We ran transition-state theory on PBEsol with r2SCAN+rVV10's prefactor on a single Pt atom adsorbed at a close-packed step of Au(100) (remark: the same calculation in r2SCAN+rVV10 missed its lab check on barriers; the adatom is metastable, as it's lower once it enters or rearranges the surface; the prefactor is assumed, and may be tenfold off) and found that its rate constant k(25 °C) per path for descent of the step by the exchange mechanism is 1e+06 s⁻¹, its rate constant k(100 °C) per path for descent of the step by the exchange mechanism is 2e+07 s⁻¹, its rate constant k(250 °C) per path for descent of the step by the exchange mechanism is 5.6e+08 s⁻¹ and its rate constant k(400 °C) per path for descent of the step by the exchange mechanism is 3.6e+09 s⁻¹.

When a single adatom of Ta at a step of type A (square microfacet) on Ni(111) is calculated with transition-state theory on r2SCAN+rVV10 with RPBE's prefactor (remark: this method missed its lab check on barriers; the adatom is metastable, as it's lower once it enters or rearranges the surface; the prefactor is assumed, and may be tenfold off; only a scale, as the barrier is under 3 kT), the rate constant k(25 °C) per path for descent of the step by the exchange mechanism is 1.2e+12 s⁻¹, the rate constant k(100 °C) per path for descent of the step by the exchange mechanism is 1.4e+12 s⁻¹, the rate constant k(250 °C) per path for descent of the step by the exchange mechanism is 1.6e+12 s⁻¹ and the rate constant k(400 °C) per path for descent of the step by the exchange mechanism is 1.8e+12 s⁻¹.

We ran transition-state theory on r2SCAN+rVV10 with PBEsol's prefactor on a single adatom of Cr at a step of type A (square microfacet) on Rh(111) (remark: this method missed its lab check on barriers; the slab's magnetism may be an artefact; the prefactor is assumed, and may be tenfold off) and found that its rate constant k(25 °C) per path for descent of the step by the exchange mechanism is 2400 s⁻¹, its rate constant k(100 °C) per path for descent of the step by the exchange mechanism is 160000 s⁻¹, its rate constant k(250 °C) per path for descent of the step by the exchange mechanism is 2e+07 s⁻¹ and its rate constant k(400 °C) per path for descent of the step by the exchange mechanism is 2.9e+08 s⁻¹.

When a single Fe adatom at an A step (with a square microfacet) of Cu(111) is calculated with transition-state theory on RPBE with r2SCAN+rVV10's prefactor (remark: the same calculation in r2SCAN+rVV10 missed its lab check on barriers; the prefactor is assumed, and may be tenfold off), the rate constant k(25 °C) per path for descent of the step by the exchange mechanism is 3.4e+07 s⁻¹, the rate constant k(100 °C) per path for descent of the step by the exchange mechanism is 3.2e+08 s⁻¹, the rate constant k(250 °C) per path for descent of the step by the exchange mechanism is 4e+09 s⁻¹ and the rate constant k(400 °C) per path for descent of the step by the exchange mechanism is 1.6e+10 s⁻¹.

When one Nb adatom at the triangular-microfaceted B step of the Pt(111) surface is calculated with transition-state theory on PBEsol (remark: the same calculation in r2SCAN+rVV10 missed its lab check on barriers; the adatom is metastable, as it's lower once it enters or rearranges the surface; the prefactor is assumed, and may be tenfold off), the rate constant k(25 °C) per path for descent of the step by the exchange mechanism is 1.4e+11 s⁻¹.

We ran transition-state theory on PBEsol with r2SCAN+rVV10's prefactor on one Ti adatom at the triangular-microfaceted B step of the Os(0001) surface (remark: the same calculation in r2SCAN+rVV10 missed its lab check on barriers; the prefactor is assumed, and may be tenfold off) and found that its rate constant k(25 °C) per path for descent of the step by the exchange mechanism is 1.6e-11 s⁻¹, its rate constant k(100 °C) per path for descent of the step by the exchange mechanism is 7.9e-07 s⁻¹, its rate constant k(250 °C) per path for descent of the step by the exchange mechanism is 0.18 s⁻¹ and its rate constant k(400 °C) per path for descent of the step by the exchange mechanism is 160 s⁻¹.

When a single Hf atom adsorbed at a close-packed step of V(110) is calculated with transition-state theory on r2SCAN+rVV10 with PBEsol's prefactor (remark: this method missed its lab check on barriers; the prefactor is assumed, and may be tenfold off), the rate constant k(25 °C) per path for descent of the step by the exchange mechanism is 540000 s⁻¹, the rate constant k(100 °C) per path for descent of the step by the exchange mechanism is 1e+07 s⁻¹, the rate constant k(250 °C) per path for descent of the step by the exchange mechanism is 3e+08 s⁻¹ and the rate constant k(400 °C) per path for descent of the step by the exchange mechanism is 2e+09 s⁻¹.

When a single adatom of Hf at a step of type A (square microfacet) on Ag(111) is calculated with transition-state theory on RPBE with r2SCAN+rVV10's prefactor (remark: the same calculation in r2SCAN+rVV10 missed its lab check on barriers; the adatom is metastable, as it's lower once it enters or rearranges the surface; the prefactor is assumed, and may be tenfold off), the rate constant k(25 °C) per path for descent of the step by the exchange mechanism is 5.5e+09 s⁻¹, the rate constant k(100 °C) per path for descent of the step by the exchange mechanism is 1.7e+10 s⁻¹ and the rate constant k(250 °C) per path for descent of the step by the exchange mechanism is 5.9e+10 s⁻¹.

When a single Mn adatom at an A step (with a square microfacet) of Pd(111) is calculated with transition-state theory on r2SCAN+rVV10 with PBEsol's prefactor (remark: this method missed its lab check on barriers; the slab's magnetism may be an artefact; the prefactor is assumed, and may be tenfold off), the rate constant k(25 °C) per path for descent of the step by the exchange mechanism is 1.4e+07 s⁻¹, the rate constant k(100 °C) per path for descent of the step by the exchange mechanism is 1.6e+08 s⁻¹, the rate constant k(250 °C) per path for descent of the step by the exchange mechanism is 2.5e+09 s⁻¹ and the rate constant k(400 °C) per path for descent of the step by the exchange mechanism is 1.1e+10 s⁻¹.

When one Ta adatom at the triangular-microfaceted B step of the Re(0001) surface is calculated with transition-state theory on RPBE with r2SCAN+rVV10's prefactor (remark: the same calculation in r2SCAN+rVV10 missed its lab check on barriers; the prefactor is assumed, and may be tenfold off), the rate constant k(25 °C) per path for descent of the step by the exchange mechanism is 0.00065 s⁻¹, the rate constant k(100 °C) per path for descent of the step by the exchange mechanism is 0.83 s⁻¹, the rate constant k(250 °C) per path for descent of the step by the exchange mechanism is 2900 s⁻¹ and the rate constant k(400 °C) per path for descent of the step by the exchange mechanism is 260000 s⁻¹.

We ran transition-state theory on r2SCAN+rVV10 on a single Mg adatom at an A step (with a square microfacet) of Al(111) (remark: this method missed its lab check on barriers; the prefactor is assumed, and may be tenfold off; only a scale, as the barrier is under 3 kT) and found that its rate constant k(250 °C) per path for descent of the step by the exchange mechanism is 1.2e+11 s⁻¹ and its rate constant k(400 °C) per path for descent of the step by the exchange mechanism is 2.1e+11 s⁻¹.

We ran transition-state theory on RPBE on a single Mo adatom at an A step (with a square microfacet) of fcc Co(111) (remark: the same calculation in r2SCAN+rVV10 missed its lab check on barriers; the adatom is metastable, as it's lower once it enters or rearranges the surface; functionals disagree on its spin; the prefactor is assumed, and may be tenfold off; only a scale, as the barrier is under 3 kT) and found that its rate constant k(400 °C) per path for descent of the step by the exchange mechanism is 1.8e+11 s⁻¹.